Computed values

spinel Ni2GeO4, -2% biaxial strain in the (001) plane by GGA-PBEsol -> largest single-site spin moment (m_max) 1.557 μB, energy difference ΔE with respect to the unstrained lattice 7.697 meV per atom, average in-plane stress (tensile positive) -6.436 GPa; vs expt.: unstrained Ni2GeO4 (cubic, Fd-3m): ordered moment = 2.2 μB (for Ni, 4.2 K)
WMo2Ru5 (Fmm2) by BEEF-vdW -> density of states N(E) averaged over approximately E_F ± 0.2 eV 0.826 states/eV per atom